First-principles data

hexagonal tungsten molybdenum selenide W7MoSe16 in P-6m2 was studied in r2SCAN+rVV10, where its distance to the convex hull equals 0.0 meV/atom, its E_coh per atom equals 5.13 eV per atom, its mass density equals 8.86 g/cm^3 and its formation energy E_f calculated with spin–orbit coupling (SOC) equals -0.611 eV per atom.
A terbium dopant on a strontium site in triclinic SrSbS2F in P-1 (site 2i at 0.23 0.48 0.11, in the growth that favours it most) was studied in r2SCAN+rVV10 with HSE06 band edges (remark: further charges may be stable), where its formation energy in the +1 charge state with the Fermi level at the valence band maximum equals -1.64 eV.